ordered In0.5Ga0.5P0.25As0.75 in R3m, (10-10)-plane biaxial strain: +1% by DFT-PBEsol → calculated energy gap 0.00 eV